Computed values

- tetragonal ordered Si0.25Ge0.75 (No. 115), biaxially strained by +3.6% in the (001) plane: Tersoff (force field) (remark: without LO-TO splitting) highest-frequency Γ mode without LO–TO splitting 416 cm-1
- rhombohedral Pb3CdSe2Te2 (No. 160): DFT-PBEsol calculated E_gap 0.48 eV
- cubic strontium tin titanium oxide Sr2SnTiO6 (No. 225): rSCAN calculated lowest direct band-gap energy E_dir 3.558 eV
- monoclinic PdPtGeSi (No. 6): MACE-MPA-0 (machine-learned potential) volume per atom 15.8 Å³/atom